Simulation summary

formula & case & theory & remark & result \\
\hline
Ti self-diffusion along the (11$\bar{2}$1)[1$\bar{1}$00] STGB in hcp Ti & - & RPBE & the same calculation in r2SCAN missed its lab check & V_Ti formation energy 1.52 eV \\
an O vacancy holding one H in amorphous Ga-Zn oxide (Ga:Zn = 1:5) & mean over sites & HSE06 (relaxed in HSE06) & a learned potential made the glass; not checked against measurements & lowest elementary-step barrier for H leaving a metal to become a hydroxyl, charge +1 1.36 eV; lowest elementary-step migration energy of metal-bound H to another metal, charge +1 1.51 eV \\